Simulation summary

GaInCu2S4 in I-42m, at 4.5 GPa
functional: hybrid DFT (HSE06)
CBM effective mass: 0.19 m0

C5H5NTe3 in P-1
functional: HSE06+D3(BJ)
computed E_g^dir: 0.788 eV

Ta2LiNaS4 in P-3m1
functional: TM
CBM effective mass: 0.51 m0

Mo7Nb3 in C2/m
functional: DFT (r2SCAN)
cell volume per atom: 16.3 Å³/atom